Calculated properties

HSE06-D3(BJ)//r²SCAN+rVV10 with a ωB97M-V cluster correction predicts that the reaction Al-O-H* + SiMe3(NMe2) → Al-O-SiMe3* + HNMe2 (next cycle's ligand exchange; following O-H* + AlMe3 → O-AlMe2* + CH4 and then O-AlMe2* + H2O → O-AlMe(OH)* + CH4 and then O-AlMe(OH)* + H2O → O-Al(OH)2* + CH4; the grafted Al is bonded to one O and one OH of the surface) on hydroxylated α-cristobalite SiO2(101) (single silanols, 4.9 OH/nm²) (1.63 nm² cell) (remark: not checked against measurements; the starting surface has a lower form) has an overall reaction energy ΔE (isolated reactants → isolated products) of -0.88 eV, a reaction energy ΔE from non-interacting reactants to adsorbed products, desorption not included of -1.08 eV and an E_des of the gas-phase product of 0.20 eV.

rev-vdW-DF2 on r²SCAN+rVV10 geometries gives the reaction Al-O + HCl → Al-Cl + H-O of one molecule with one Al-O bond in amorphous Al2SiO5 (at one 1.81 Å bond picked as typical, with the attacked Al bonded to 4 O, and the leaving O to 1 Si and 2 Al at angles of 112° and 122° to the bond) (remark: the same calculation in r2SCAN+rVV10 missed its lab check on reaction energies; a learned potential made the glass; other bonds change too; the search is unsure in glasses with a metal) a ΔE_rxn (vs. free molecule + empty glass, negative = favourable) of 1.36 eV.

r²SCAN+rVV10//rev-vdW-DF2 predicts that SiH4* dissociation to SiH3* + H* on the (111) face of Si-terminated CoSi2 carrying 1.3 ⁱPr-amd per nm² (1.49 nm² cell, iPr-amd: N,N'-diisopropylacetamidinate) (remark: not checked against measurements) has a surface reaction energy ΔE, each adsorbate in its own cell of -1.20 eV.

rev-vdW-DF2 on r²SCAN+rVV10 geometries predicts that the reaction Hf-O + NH3 → Hf-NH2 + H-O of one molecule with one Hf-O bond in vitreous Hf2Si2O5N2 (at one 1.89 Å bond picked as typical, with the attacked Hf bonded to 3 O and 2 N, and the leaving O to 1 Si and 1 Hf at an angle of 157° to the bond) (remark: the same calculation in r2SCAN+rVV10 missed its lab check on reaction energies; a learned potential made the glass; the search is unsure in glasses with a metal; the attacked bond doesn't fully break) has a ΔE_rxn (vs. free molecule + empty glass, negative = favourable) of 1.22 eV.

rev-vdW-DF2 gives the surface reaction NH2_ads + O_ads → NH_ads + OH_ads on Al-terminated Ni2Al3(10-11) (remark: not checked against measurements) a surface reaction energy ΔE, each adsorbate in its own cell of 0.71 eV.

RPBE//rev-vdW-DF2 gives the reaction CH3CHCHC* → CH2CHCHC* + H* on Si-terminated HfSi(210) (axes b < c < a) (remark: not checked against measurements) a surface reaction energy ΔE, each adsorbate in its own cell of 0.55 eV.

HSE06-D3(BJ)//r²SCAN+rVV10 with a CCSD(T) cluster correction predicts that the reaction GeCl3* + H* → GeCl2* + HCl(g) (elimination from an adsorbed fragment; the group's Cl leaves with the other site's H) at two bonded surface atoms (Si-GeCl3 and Si-H) on otherwise hydrogen-covered (110) surface of silicon (1.25 nm² cell) (remark: not checked against measurements) has a reaction energy to the separated products of 2.26 eV, a reaction energy to the adsorbed products, before desorption of 2.12 eV and an E_des of the gas-phase product of 0.14 eV.

rev-vdW-DF2//r²SCAN+rVV10 predicts that the ligand transfer F* + SiCl4 → Cl* + SiFCl3, which hands Cl to a top Al atom (originally bonded to 5 F) on surface site with coordination number 5 on α-AlF3(01-12) (1.92 nm² cell) (remark: not checked against measurements; the ligand ends on another atom) has a ΔEr from the lowest-energy bound state found to the separated products of 0.94 eV.

rev-vdW-DF2//r²SCAN+rVV10 gives the etch step *TiI + *I → TiI2(g) (the Ti is an adatom, and takes I from the terrace) on Ti(0001) with 3.4 I per nm² on its terrace (1.19 nm² cell) (remark: not checked against measurements; its electronic state is in doubt; r2SCAN+rVV10's magnetism here may be an artefact; the open-shell product is less sure) a reaction energy including product desorption of 5.47 eV and a desorption energy of the gaseous product from its lowest adsorbed form found of 5.69 eV.

RPBE//r²SCAN+rVV10 gives the ligand transfer F* + HCl → Cl* + HF, which hands Cl to a top Y atom (originally bonded to 3 O and 3 F) on fluorinated bixbyite Y2O3(111), with 3.1 F per nm² (1.94 nm² cell) (remark: not checked against measurements; the ligand ends on another atom) an overall reaction energy, separated reactants to separated products of -0.19 eV.

RPBE//r²SCAN+rVV10 predicts that the reaction Me* → CH2* + H* (ligand's decomposition on a metal; following CH4 → Me* + H) on bare W(110) (1.13 nm² cell) (remark: not checked against measurements) has a reaction energy (negative = exothermic) of -0.25 eV and a ΔEr to the product at the lowest-energy site found of -0.37 eV.

optB88-vdW//rev-vdW-DF2 gives the dissociation of adsorbed SiHCl3 into adsorbed SiHCl2 and Cl on CH2CHCH2-precovered Co/Si-terminated CoSi(100) (3.4 CH2CHCH2/nm²) (1.17 nm² cell) (remark: not checked against measurements; the layer rearranges into a higher form than its reference, and a lower one may exist) a surface reaction energy ΔE, each adsorbate in its own cell of -0.34 eV.